RuAl (space group Pm3̄m), substrate-free layer, 0.78 nm thick, parallel to the (111) plane, 9 atomic layers, both faces Al-terminated, with 6.5 H atoms/nm² adsorbed in an ordered layer on the top face, 300 K, current along [1-21] by RPBE on rescaled r2SCAN geometries (remark: not checked against measurements) => ballistic conductance per unit width 5.82 G₀/nm, specific ballistic conductance G_b/A 0.574 ×10¹⁵ S/m², Sharvin conductance per unit area relative to the bulk value 0.431, CRTA conductivity divided by the bulk value at identical τ 0.252, ballistic conductance relative to the clean film along the same crystal direction 1.11
Pt (space group Fm-3m), free-standing 1.11 nm thick (110) film, 8 atomic layers, 300 K, current along [1-10] by PBEsol + non-self-consistent spin-orbit coupling (remark: not checked against measurements) => ballistic conductance per unit width for a Fermi level shift of -0.2 eV 18.7 G₀/nm, ballistic conductance per unit width for a Fermi level shift of -0.1 eV 19.3 G₀/nm, ballistic conductance per unit width for a Fermi level shift of +0.1 eV 18.3 G₀/nm, ballistic conductance per unit width for a Fermi level shift of +0.2 eV 17.5 G₀/nm
MoSi2 (space group I4/mmm), free-standing 0.91 nm thick (110) film, 4 atomic layers, 300 K, current along [1-10] by r2SCAN (remark: not checked against measurements) => ballistic conductance per unit width for a Fermi level shift of -0.2 eV 5.54 G₀/nm, ballistic conductance per unit width for a Fermi level shift of -0.1 eV 5.05 G₀/nm, ballistic conductance per unit width for a Fermi level shift of +0.1 eV 5.37 G₀/nm, ballistic conductance per unit width for a Fermi level shift of +0.2 eV 5.59 G₀/nm
NiAl (space group Pm3̄m), substrate-free layer, 1.73 nm thick, parallel to the (111) plane, 21 atomic layers, both faces Al-terminated, 300 K, current along [10-1] by PBEsol on rescaled r2SCAN geometries (remark: not checked against measurements) => ballistic conductance per unit width for a Fermi level shift of -0.2 eV 16.4 G₀/nm, ballistic conductance per unit width for a Fermi level shift of -0.1 eV 16.4 G₀/nm, ballistic conductance per unit width for a Fermi level shift of +0.1 eV 16.6 G₀/nm, ballistic conductance per unit width for a Fermi level shift of +0.2 eV 14.9 G₀/nm
Mo₃Si (space group Pm3̄n), substrate-free layer, 0.46 nm thick, parallel to the (111) plane, 7 atomic layers, both faces Si-terminated, 300 K, current along [10-1] by PBEsol on rescaled r2SCAN geometries (remark: not checked against measurements) => ballistic conductance per unit width 1.77 G₀/nm, specific ballistic conductance G_b/A 0.301 ×10¹⁵ S/m², Sharvin conductance per unit area relative to the bulk value 0.391, CRTA conductivity divided by the bulk value at identical τ 0.0978
TaN (space group P-6m2), free-standing 0.72 nm thick (0001) film, 5 atomic layers, both faces Ta-terminated, with 6.7 Cl atoms/nm² adsorbed in an ordered layer on the top face, 300 K, current along [1-100] by r2SCAN (remark: not checked against measurements; a slightly lower magnetic state may exist; the adsorbed atoms are so close that they probably repel and overlap) => ballistic conductance per unit width 4.61 G₀/nm, specific ballistic conductance G_b/A 0.495 ×10¹⁵ S/m², Sharvin conductance per unit area relative to the bulk value 13.8, CRTA conductivity divided by the bulk value at identical τ 11.0
MoP (space group P6̄m2), substrate-free layer, 3.98 nm thick, parallel to the (0001) plane, 25 atomic layers, both faces Mo-terminated, 300 K, current along [1-100] by PBEsol on rescaled r2SCAN geometries (remark: not checked against measurements) => ballistic conductance per unit width for a Fermi level shift of -0.2 eV 30.8 G₀/nm, ballistic conductance per unit width for a Fermi level shift of -0.1 eV 31.7 G₀/nm, ballistic conductance per unit width for a Fermi level shift of +0.1 eV 29.7 G₀/nm, ballistic conductance per unit width for a Fermi level shift of +0.2 eV 28.7 G₀/nm
CoAl (space group Pm-3m), free-standing 2.4 nm thick (110) film, 12 atomic layers, 300 K, current along [1-10] by PBEsol (remark: not checked against measurements) => ballistic conductance per unit width for a Fermi level shift of -0.2 eV 13.2 G₀/nm, ballistic conductance per unit width for a Fermi level shift of -0.1 eV 11.4 G₀/nm, ballistic conductance per unit width for a Fermi level shift of +0.1 eV 13.3 G₀/nm, ballistic conductance per unit width for a Fermi level shift of +0.2 eV 17.5 G₀/nm
IrAl (space group Pm3̄m), substrate-free layer, 0.64 nm thick, parallel to the (110) plane, 3 atomic layers, with 7.9 N atoms/nm² adsorbed in an ordered layer on the top face, 300 K, current along [001] by RPBE on rescaled r2SCAN geometries (remark: not checked against measurements) => ballistic conductance per unit width 7.93 G₀/nm, specific ballistic conductance G_b/A 0.956 ×10¹⁵ S/m², Sharvin conductance per unit area relative to the bulk value 2.77, CRTA conductivity divided by the bulk value at identical τ 1.85, ballistic conductance relative to the clean film along the same crystal direction 0.917
Os (space group P6₃/mmc), substrate-free layer, 0.86 nm thick, parallel to the (0001) plane, 4 atomic layers, 300 K, current along [1-100] by r2SCAN (remark: not checked against measurements) => ballistic conductance per unit width for a Fermi level shift of -0.2 eV 16.9 G₀/nm, ballistic conductance per unit width for a Fermi level shift of -0.1 eV 16.1 G₀/nm, ballistic conductance per unit width for a Fermi level shift of +0.1 eV 16.3 G₀/nm, ballistic conductance per unit width for a Fermi level shift of +0.2 eV 17.9 G₀/nm
NbAs (space group I4₁md), substrate-free layer, 1.18 nm thick, parallel to the (001) plane, 8 atomic layers, unlike faces with the top one Nb-terminated, with 8.3 O atoms/nm² adsorbed in an ordered layer on the top face, 300 K, current along the less conductive in-plane <100> axis by r2SCAN (remark: not checked against measurements) => ballistic conductance per unit width for a Fermi level shift of -0.2 eV 6.18 G₀/nm, ballistic conductance per unit width for a Fermi level shift of -0.1 eV 5.16 G₀/nm, ballistic conductance per unit width for a Fermi level shift of +0.1 eV 3.89 G₀/nm, ballistic conductance per unit width for a Fermi level shift of +0.2 eV 3.77 G₀/nm
CoSi2 (space group Fm-3m), free-standing 1.24 nm thick (100) film, 9 atomic layers, both faces Si-terminated, with 7.1 Cl atoms/nm² adsorbed in an ordered layer on the top face, 300 K, current along [011] by r2SCAN (remark: not checked against measurements) => ballistic conductance per unit width for a Fermi level shift of -0.2 eV 12.9 G₀/nm, ballistic conductance per unit width for a Fermi level shift of -0.1 eV 12.4 G₀/nm, ballistic conductance per unit width for a Fermi level shift of +0.1 eV 12.3 G₀/nm, ballistic conductance per unit width for a Fermi level shift of +0.2 eV 11.1 G₀/nm
TiN (space group Fm3̄m), substrate-free layer, 1.8 nm thick, parallel to the (110) plane, 12 atomic layers, 300 K, current along [001] by RPBE on rescaled r2SCAN geometries (remark: not checked against measurements; functionals differ widely on its moments) => ballistic conductance per unit width for a Fermi level shift of -0.2 eV 20.8 G₀/nm, ballistic conductance per unit width for a Fermi level shift of -0.1 eV 21.7 G₀/nm, ballistic conductance per unit width for a Fermi level shift of +0.1 eV 23.3 G₀/nm, ballistic conductance per unit width for a Fermi level shift of +0.2 eV 23.8 G₀/nm
CoSi (space group P2₁3), substrate-free layer, 0.22 nm thick, parallel to the (100) plane, 4 atomic layers, both faces Co/Si-terminated and cut 0.87 Å above the next Co/Si layer, 300 K, current along the less conductive in-plane <100> axis by PBEsol on rescaled r2SCAN geometries (remark: not checked against measurements; the relaxation wasn't fully converged; functionals differ widely on its moments) => ballistic conductance per unit width for a Fermi level shift of -0.2 eV 2.48 G₀/nm, ballistic conductance per unit width for a Fermi level shift of -0.1 eV 2.31 G₀/nm, ballistic conductance per unit width for a Fermi level shift of +0.1 eV 3.15 G₀/nm, ballistic conductance per unit width for a Fermi level shift of +0.2 eV 2.76 G₀/nm
Ir (space group Fm-3m), free-standing 0.77 nm thick (100) film, 4 atomic layers, with 6.7 N atoms/nm² adsorbed in an ordered layer on the top face, 300 K, current along [011] by r2SCAN (remark: not checked against measurements) => ballistic conductance per unit width for a Fermi level shift of -0.2 eV 13.9 G₀/nm, ballistic conductance per unit width for a Fermi level shift of -0.1 eV 13.3 G₀/nm, ballistic conductance per unit width for a Fermi level shift of +0.1 eV 11.9 G₀/nm, ballistic conductance per unit width for a Fermi level shift of +0.2 eV 13.4 G₀/nm
Mo (space group Im-3m), free-standing 1.78 nm thick (110) film, 8 atomic layers, 300 K, current along [001] by PBEsol on rescaled r2SCAN geometries (remark: not checked against measurements) => ballistic conductance per unit width for a Fermi level shift of -0.2 eV 31.6 G₀/nm, ballistic conductance per unit width for a Fermi level shift of -0.1 eV 31.7 G₀/nm, ballistic conductance per unit width for a Fermi level shift of +0.1 eV 33.0 G₀/nm, ballistic conductance per unit width for a Fermi level shift of +0.2 eV 34.6 G₀/nm